First-principles data

[HSE06] rutile MgF2 (space group P4_2/mnm, no. 136), silicon interstitial (remark: the guest may have taken a host atom's site): d_min(Si–F), q = -1 = 1.73 Å
[DD-RSH-CAM] CaF2 (space group Fm-3m), interstitial Si (remark: this charge state isn't settled): d_min(Si–F), q = +4 = 1.63 Å, d_min(Si–F), q = +2 = 1.77 Å, d_min(Si–F), q = 0 = 2.05 Å, d_min(Si–F), q = -1 = 1.79 Å, d_min(Si–F), q = -2 = 1.91 Å, d_min(Si–Ca), q = -3 = 2.64 Å